DFT results

crystal; space group; system; method; remark; result
MgCd2SSe2; Cm; Bi_Se (site 4 of 4), 1 out of 12; r2SCAN; -; "total spin magnetic moment of the cell 1 Bohr magnetons; largest on-site spin moment 0.296 Bohr magnetons"
ZrMn6GaSn5; P-6m2; neutral Sn interstitial, 39-atom cell; BEEF-vdW; doubtful; total spin magnetic moment of the cell 41.62 Bohr magnetons
low-temperature orthorhombic La2NiO4; -; Pb_La, doped with 25% lead; HISS; -; "total spin magnetic moment of the cell 3 Bohr magnetons; largest on-site spin moment 1.564 Bohr magnetons"
GaAlP2; P3m1; neutral Al vacancy, 36-atom cell; PBEsol+D3; doubtful: the moment doesn't fit the electron count, so bands are partly filled on this k-mesh; "total spin magnetic moment of the cell 1.2 Bohr magnetons; largest on-site spin moment 0.216 Bohr magnetons"
CaAgF4; C2/c; neutral Ag vacancy, 24-atom cell; AM05; -; "total spin magnetic moment of the cell 1 Bohr magnetons; largest on-site spin moment 0.246 Bohr magnetons"
Zr2MoCu intermetallic; Fm-3m; vanadium substituting for Mo, 1 out of 8; HSE06; doubtful; total spin magnetic moment of the cell 2.723 Bohr magnetons
H2MnSeO5; C2/c; Bi substituting for Mn, 1 in 4; N12; not the ground state; "total spin magnetic moment of the cell 16 Bohr magnetons; largest on-site spin moment 4.462 Bohr magnetons"
NiVO4; Imma; Mo substituting for V, 1 in 6; r2SCAN+rVV10; -; "total spin magnetic moment of the cell 7 Bohr magnetons; largest on-site spin moment 1.212 Bohr magnetons"
ordered YSc0.5Al0.5N2; I-4; Ge_Al, 1 out of 4; HSE06; doubtful; "total spin magnetic moment of the cell 0.000 Bohr magnetons; largest on-site spin moment 0.000 Bohr magnetons"
Li2CuO2; C2/m; Cd substituting for Li, 1 in 12; PBEsol+U; doubtful: the moment doesn't fit the electron count, so bands are partly filled on this k-mesh; "total spin magnetic moment of the cell 4.325 Bohr magnetons; largest on-site spin moment 0.586 Bohr magnetons"
RbBaBr3; Pmmn; Sr substituting for Rb, 1 in 6; r2SCAN; -; "total spin magnetic moment of the cell 1 Bohr magnetons; largest on-site spin moment 0.054 Bohr magnetons"
chalcopyrite MgGeP2; -; Bi_Mg, 1 out of 10; optB86b-vdW; -; "total spin magnetic moment of the cell 0.915 Bohr magnetons; largest on-site spin moment 0.201 Bohr magnetons"
triclinic CaGe2O5; -; Ta_Ca, 1 out of 4; r2SCAN+D3(BJ); -; "total spin magnetic moment of the cell 1 Bohr magnetons; largest on-site spin moment 0.139 Bohr magnetons"
ordered Ga0.625Al0.375N; R3m; O_N (site 3 of 8), doped with 4.17% oxygen; r2SCAN; doubtful; "total spin magnetic moment of the cell 0.103 Bohr magnetons; largest on-site spin moment 0.002 Bohr magnetons"
2H-YCuO2; P63/mmc; Pb_Cu, 1 out of 8; PBEsol; doubtful: the moment doesn't fit the electron count, so bands are partly filled on this k-mesh; "total spin magnetic moment of the cell 0.735 Bohr magnetons; largest on-site spin moment 0.165 Bohr magnetons"
beta-Mg2Si; -; Mo_Mg, 1 out of 16; r2SCAN; doubtful: the moment doesn't fit the electron count, so bands are partly filled on this k-mesh; "total spin magnetic moment of the cell 3.037 Bohr magnetons; largest on-site spin moment 1.784 Bohr magnetons"